Relaxed structures from a DFT study of one Br atom on free-standing monolayer h-BN with a four-atom hole (one N and its three neighbours)

They can include metastable forms, forms that only their symmetry keeps from distorting, and reference structures, such as a clean host or a free molecule. Many lattices were held, and may come from another functional. Learned potentials proposed many of the starting structures, and made any amorphous part.

A sheet (33 B, 1 Br and 35 N atoms, net moment 1 μB), relaxed in r2SCAN+rVV10:
69
Lattice="14.9898 0 0 -7.4949 12.9816 0 0 0 14" pbc="T T F"
N 6.174 10.758 6.203
N 3.725 10.81 6.313
N -1.268 2.231 6.438
N 2.492 8.64 6.413
B 1.244 9.362 6.411
B 3.742 9.366 6.377
N 1.241 10.806 6.387
B 0 11.533 6.434
B 2.486 11.534 6.386
B 5.005 11.53 6.358
N 5.015 -0.001 6.532
B 6.257 0.727 6.518
B 8.74 0.723 6.502
B 12.465 2.865 6.549
N 1.244 6.468 6.541
B -0.003 7.193 6.524
B 2.493 7.197 6.503
N -0.004 8.637 6.465
N 4.991 8.643 6.458
B -1.249 9.364 6.502
B 6.241 9.379 6.524
N -1.245 10.808 6.469
B -2.482 11.537 6.534
N 0.001 12.978 6.466
N 2.484 12.974 6.473
B 3.772 0.743 6.627
B 11.233 0.725 6.562
N 6.256 2.168 6.576
N 8.739 2.165 6.572
N 11.22 2.161 6.575
B 5.016 2.895 6.635
B 7.499 2.893 6.602
B 9.981 2.889 6.595
N 0 4.288 6.632
N 5.007 4.335 6.65
N 9.985 4.333 6.64
N 12.482 4.32 6.586
B -1.251 5.02 6.597
B 1.248 5.022 6.623
B 3.753 5.045 6.636
B 11.235 5.048 6.627
N -1.249 6.469 6.575
N 3.745 6.484 6.562
B -2.497 7.199 6.606
B 4.993 7.209 6.563
N -2.497 8.644 6.589
N -3.722 10.812 6.649
N -4.895 12.936 6.596
N 3.776 2.171 6.681
B 0.004 2.794 6.671
N 2.506 4.322 6.681
N 7.497 4.336 6.662
B 6.252 5.061 6.659
B 8.741 5.061 6.689
N 6.248 6.504 6.664
N 11.237 6.493 6.656
B 9.989 7.221 6.734
B -3.741 9.37 6.682
N 4.898 12.911 6.686
B 2.529 2.871 6.757
N 8.739 6.506 6.762
B 7.49 7.234 6.763
N -4.999 8.668 6.793
N 7.483 8.686 6.838
N 1.278 2.243 6.948
B -4.953 11.545 6.855
B 8.736 9.382 6.964
N -6.112 10.803 7.234
Br 7.52 11.932 7.797

A sheet (33 B, 1 Br and 35 N atoms, net moment 1 μB), relaxed in r2SCAN+rVV10:
69
Lattice="14.9898 0 0 -7.4949 12.9816 0 0 0 14" pbc="T T F"
N 11.154 2.203 5.699
B 12.409 2.834 5.716
B 9.939 2.923 5.738
N 12.458 4.291 5.742
N 9.959 4.359 5.717
B 11.219 5.058 5.739
N 1.604 1.45 5.811
N 13.495 1.867 5.848
N 8.731 2.172 5.842
B 8.72 5.078 5.795
N 8.726 6.518 5.82
N 11.218 6.515 5.799
B 9.966 7.257 5.822
N 10.056 0.029 5.947
N 2.416 0.28 5.903
B 8.779 0.729 5.916
B 11.279 0.804 5.898
B 7.5 2.898 5.893
N 7.478 4.345 5.862
B -1.278 4.968 5.922
B 6.227 5.063 5.922
N -1.269 6.449 5.934
N 6.225 6.502 5.925
B -2.518 7.226 5.879
B 7.475 7.219 5.883
N 7.485 8.647 5.908
N -2.542 8.697 5.918
N 9.942 8.721 5.864
B 8.669 9.434 5.896
B -3.82 9.465 5.901
N -3.924 10.941 5.926
N 8.471 10.88 5.925
B -5.299 11.758 5.912
N 12.664 0.356 6.038
B 3.813 0.743 5.979
B 6.281 0.716 5.978
N 3.856 2.155 6.015
N 6.28 2.16 5.974
B 2.553 2.679 5.952
B 5.056 2.896 5.997
N 2.437 4.159 5.996
N 4.986 4.326 5.975
B 3.697 4.981 5.997
N 3.725 6.455 6.011
B -0.009 7.166 6.007
B 2.482 7.183 6.034
B 4.982 7.227 5.98
N 0.007 8.636 6.005
N 2.541 8.673 6.033
N 5.035 8.703 5.995
B -1.258 9.373 5.968
B 1.278 9.375 6.021
B 6.308 9.435 5.959
B 3.825 9.465 6.021
N -1.272 10.822 5.976
N 1.318 10.829 6.01
N 6.539 10.889 5.969
N 3.958 10.956 6.019
B -2.563 11.549 5.96
B 0.027 11.532 5.988
B 2.617 11.577 6.002
B 5.374 11.828 6.004
N -2.479 12.978 5.983
N 0.034 12.976 5.966
N -0.102 4.106 6.116
B 1.172 4.878 6.071
N 1.222 6.391 6.05
B -0.36 2.59 6.479
Br 0.226 2.09 8.301

A sheet (33 B, 1 Br and 35 N atoms, net moment 1 μB), relaxed in r2SCAN+rVV10:
69
Lattice="14.9898 0 0 -7.4949 12.9816 0 0 0 14" pbc="T T F"
N 2.248 0.295 5.657
N 12.695 0.27 5.685
B 3.668 0.747 5.686
B 6.207 0.688 5.689
B 8.753 0.687 5.688
B 11.296 0.743 5.683
N 1.411 1.724 5.706
N 13.571 1.785 5.661
N 6.238 2.131 5.701
N 8.726 2.13 5.69
N 3.777 2.155 5.714
N 11.19 2.153 5.674
B -0.042 2.371 5.73
B 2.514 2.769 5.733
B 12.463 2.765 5.668
B 5.01 2.869 5.714
B 7.482 2.853 5.699
B 9.958 2.866 5.683
N -0.018 4.017 5.671
N 2.466 4.217 5.7
N 12.491 4.222 5.669
N 4.982 4.303 5.718
N 7.48 4.299 5.704
N 9.978 4.302 5.683
B -1.231 4.889 5.671
B 1.195 4.885 5.689
B 3.717 4.997 5.709
B 6.229 5.023 5.711
B 8.732 5.022 5.694
B 11.242 4.998 5.677
N -1.257 6.394 5.672
N 1.222 6.39 5.684
N 3.732 6.457 5.702
N 6.226 6.462 5.708
N 8.732 6.463 5.693
N 11.224 6.461 5.677
B -0.018 7.148 5.678
B -2.516 7.18 5.674
B 2.481 7.176 5.692
B 4.989 7.206 5.704
B 7.479 7.163 5.7
B 9.967 7.208 5.684
N -0.018 8.621 5.679
N 7.478 8.589 5.696
N -2.566 8.665 5.675
N 2.529 8.66 5.688
N 5.034 8.676 5.698
N 9.921 8.679 5.681
B -3.856 9.442 5.677
B -1.292 9.358 5.677
B 1.255 9.357 5.683
B 3.819 9.436 5.692
B 6.308 9.384 5.695
B 8.646 9.386 5.688
N -1.327 10.811 5.678
N 1.289 10.808 5.683
N 6.595 10.834 5.687
N 8.356 10.838 5.683
N -4.001 10.929 5.677
N 3.959 10.92 5.688
B -2.642 11.541 5.677
B -0.018 11.509 5.682
B 2.605 11.539 5.686
B -5.441 11.757 5.681
B 5.399 11.754 5.688
N -2.586 12.975 5.678
N -0.017 12.952 5.686
N 2.552 12.972 5.686
Br 1.042 2.1 8.343

A sheet (33 B, 1 Br and 35 N atoms, net moment 1 μB), relaxed in r2SCAN+rVV10:
69
Lattice="14.9898 0 0 -7.4949 12.9816 0 0 0 14" pbc="T T F"
N 7.496 8.461 6.633
B 6.354 9.27 6.619
B 8.645 9.262 6.621
B -3.836 9.393 6.631
B -1.288 9.414 6.642
B 1.276 9.414 6.64
B 3.828 9.396 6.628
N 6.748 10.71 6.586
N 8.271 10.701 6.59
N -3.954 10.825 6.583
N -1.319 10.846 6.576
N 1.298 10.845 6.573
N 3.93 10.823 6.577
B -2.637 11.539 6.591
B -0.01 11.539 6.583
B 2.614 11.54 6.583
B -5.278 11.582 6.614
B 5.228 11.61 6.595
N -2.618 12.971 6.641
N -0.011 12.97 6.622
N 2.592 12.97 6.628
N 5.184 12.968 6.638
B 3.568 0.689 6.723
B 6.185 0.681 6.666
B 8.786 0.68 6.662
B 11.404 0.683 6.699
N 6.207 2.117 6.737
N 8.774 2.116 6.738
N 6.234 6.396 6.744
N 8.755 6.391 6.747
B 7.496 7.055 6.705
B 5.023 7.179 6.734
B 9.968 7.169 6.737
N 5.065 8.641 6.654
N 9.928 8.629 6.658
N -2.558 8.701 6.676
N -0.006 8.718 6.694
N 2.549 8.703 6.672
N -5.211 12.959 6.687
N 3.657 2.139 6.841
N 11.328 2.134 6.835
B 4.938 2.83 6.806
B 7.492 2.812 6.756
B 10.05 2.825 6.807
N 4.963 4.277 6.842
N 7.493 4.251 6.784
N 10.024 4.272 6.845
B 6.229 4.959 6.789
B 8.76 4.955 6.792
N 3.759 6.501 6.821
N 11.231 6.49 6.822
B -2.533 7.263 6.806
B 2.528 7.268 6.805
Br 0.111 0.805 6.888
B 3.738 5.05 6.913
B 11.255 5.037 6.91
N -1.271 6.587 6.939
N 1.267 6.591 6.941
B -0.004 7.292 6.866
B 12.55 2.88 7.047
B 2.457 2.905 7.067
N -2.474 4.358 7.069
N 2.479 4.373 7.081
B -1.27 5.167 7.154
B 1.267 5.173 7.161
N -1.136 2.343 7.296
N 1.163 2.368 7.346
B -0.005 3.157 7.427
N 0 4.558 7.405

A sheet (33 B, 1 Br and 35 N atoms, net moment 3 μB), relaxed in r2SCAN+rVV10:
69
Lattice="14.9898 0 0 -7.4949 12.9816 0 0 0 14" pbc="T T F"
N 5.005 0.006 7.001
N 7.495 0.003 7
N 9.986 0.004 6.996
B 3.735 0.729 7.004
B 6.249 0.729 7.003
B 8.743 0.727 7.001
B 11.263 0.722 7
N 1.269 2.153 7.01
N 3.767 2.176 7.008
N 6.252 2.173 7.007
N 8.738 2.172 7.006
N 11.223 2.171 7.01
N 13.725 2.175 7.016
B 0.004 2.813 7.012
B 2.519 2.866 7.009
B 5.008 2.893 7.008
B 7.496 2.893 7.007
B 9.984 2.89 7.009
B 12.468 2.865 7.014
N 0 4.298 7.011
N 2.501 4.317 7.009
N 5.001 4.337 7.007
N 7.495 4.34 7.007
N 9.989 4.336 7.01
N 12.487 4.319 7.013
B -1.243 5.027 7.01
B 1.241 5.027 7.007
B 3.75 5.05 7.005
B 11.238 5.05 7.009
B 6.248 5.06 7.004
B 8.741 5.06 7.006
N -3.75 6.495 7.005
N -1.248 6.474 7.006
N 1.245 6.474 7.003
N 3.746 6.493 6.999
N 6.246 6.505 6.999
N 8.742 6.505 7.002
B -2.494 7.205 7.003
B -0.002 7.2 7.002
B 2.49 7.204 6.997
B 4.993 7.221 6.995
B 7.494 7.225 6.997
B 9.993 7.223 7
N -2.493 8.646 6.999
N -0.003 8.643 6.997
N 2.487 8.644 6.991
N -4.996 8.671 6.995
N 4.99 8.668 6.989
N 7.493 8.673 6.992
B -3.734 9.38 6.996
B -1.245 9.372 6.997
B 1.24 9.371 6.993
B 3.728 9.377 6.988
B 6.247 9.382 6.988
B 8.737 9.385 6.992
N -6.148 10.818 6.99
N -3.709 10.814 6.994
N -1.24 10.814 6.996
N 1.234 10.813 6.991
N 3.7 10.81 6.985
N 6.134 10.812 6.984
B -2.477 11.547 6.997
B -0.002 11.542 6.996
B 2.471 11.546 6.99
B -4.931 11.578 6.995
B 4.918 11.578 6.987
Br 7.48 12.097 6.995
N -4.954 12.975 7.001
N 4.967 12.973 6.993

A sheet (33 B, 1 Br and 35 N atoms, net moment 1 μB), relaxed in r2SCAN+rVV10:
69
Lattice="14.9898 0 0 -7.4949 12.9816 0 0 0 14" pbc="T T F"
N -1.273 2.227 6.68
B 12.459 2.869 6.836
N 12.478 4.32 6.826
B 11.229 5.042 6.832
N 11.242 6.483 6.827
B 9.993 7.206 6.832
N -4.984 8.649 6.823
B -3.716 9.352 6.839
B 8.747 9.359 6.837
N -6.1 10.78 6.821
N 11.21 2.174 6.926
B 9.964 2.893 6.919
N 7.48 4.331 6.931
N 9.975 4.331 6.861
B -1.253 5.028 6.877
B 8.727 5.052 6.881
N -1.243 6.471 6.881
N 6.241 6.498 6.929
N 8.737 6.496 6.856
B -2.489 7.192 6.85
B 0.005 7.197 6.929
B 7.489 7.216 6.882
N -2.476 8.629 6.859
N 0.012 8.64 6.942
N 5.006 8.679 6.948
N 7.495 8.666 6.864
B -1.234 9.363 6.911
B 6.263 9.4 6.897
N -3.675 10.779 6.855
N -1.224 10.805 6.938
N 6.192 10.846 6.892
B -4.882 11.535 6.865
B -2.464 11.533 6.918
Br 7.641 12.14 6.932
N -5.012 12.916 6.924
B 3.68 0.697 6.986
B 6.22 0.716 6.989
B 8.72 0.728 7.017
B 11.218 0.75 7.05
N 6.229 2.161 6.99
N 8.722 2.168 6.975
B -0.014 2.824 7.001
B 4.976 2.874 7.016
B 7.471 2.886 6.965
N -0.011 4.305 6.95
N 4.988 4.325 7.01
B 1.246 5.029 6.999
B 3.745 5.048 7.025
B 6.232 5.049 6.956
N 1.25 6.477 6.969
N 3.751 6.497 6.992
B 2.498 7.206 6.988
B 4.998 7.224 6.956
N 2.503 8.652 6.996
B 1.253 9.37 6.987
B 3.747 9.381 6.998
N 1.252 10.814 7.015
N 3.731 10.826 7.037
B 0.006 11.537 6.99
B 2.485 11.546 7.048
B 4.973 11.566 7.025
N -2.516 12.971 6.965
N -0.015 12.979 7.005
N 9.972 0.007 7.056
N 3.734 2.148 7.053
B 2.501 2.866 7.138
N 2.497 4.326 7.07
N 4.903 12.969 7.246
N 1.231 2.267 7.32
